| formula | system | method | remark | DOS near EF (about ±0.2 eV) [states/eV per atom] |
|---|---|---|---|---|
| blue gold (In2Au) | (110) slab, t_film = 9.2 Å | PBEsol | doubtful | 0.394 |